DFT results

crystal, symmetry, functional, CBM effective mass [mₑ], experimental value
ordered Rb1.5Na0.5BeH4, P-3m1, r2SCAN, 0.60, -
C11H9N3O4, P21/m, r2SCAN+rVV10, 5.80, -
CdCaBaP2, Cmc21, r2SCAN+rVV10, 0.40, -
RbKTl2I4, P2/m, r2SCAN+rVV10, 0.45, -
HgMg2S3, Fdd2, r2SCAN, 0.28, -
H2Te2O3F4, Fdd2, r2SCAN+rVV10, 2.50, -
PuNp2Na3S6, C2/m, r2SCAN, 2.70, -
CrSrAsO6, P312, r2SCAN+U, 5.60, -
AgBiS2 (silver bismuth sulfide), R-3m, r2SCAN+rVV10, 0.30, -
TcKCsI6, P312, r2SCAN+rVV10, 14.00, -
PbTe (lead telluride), Cmcm, r2SCAN+rVV10, 0.22, "PbTe (halite, Fm-3m): electron mass = 0.21 m_e (density-of-states)"
C9H7NO2, P21, r2SCAN+rVV10, 5.20, -
ScSe2, C2/m, r2SCAN, 0.82, -
MnNd4OSe6, P63mc, r2SCAN, 2.50, -
PrNa2KCl6, R3, r2SCAN+rVV10, 10.00, -
Pu2KBr5, Immm, r2SCAN+rVV10, 3.00, -
C8H8Br4, P21/c, r2SCAN+rVV10, 5.10, -
RuInSr2O6, C2/m, r2SCAN, 2.80, -
ScCe2Cs3Te6, C2/m, r2SCAN+rVV10, 1.80, -
InAsSe, Pnma, r2SCAN+rVV10, 0.21, -
CaNa2Ge, Pmmn, r2SCAN, 0.12, -
Ba2MgGa2P4, C2/m, r2SCAN, 0.47, -
PuRbCsO3, C2/c, r2SCAN, 10.00, -
Na3BO3 (sodium orthoborate), P21/c, r2SCAN, 0.52, -
PbCu3TeO7, Pnma, r2SCAN, 2.10, -
LiZnF3, R3c, r2SCAN, 0.56, -
BaAg2NiF6, P21/c, r2SCAN+U, 0.51, -
Re2RaO8, P-3m1, r2SCAN+rVV10, 1.80, -
Ti2MgCaO6, R3, r2SCAN, 5.70, -
NpCa2Cs2S6, C2/m, r2SCAN+rVV10, 4.00, -
InCuF6, C2/m, r2SCAN+rVV10, 16.00, -
C14H12N2O4S, P21, r2SCAN+rVV10, 8.50, -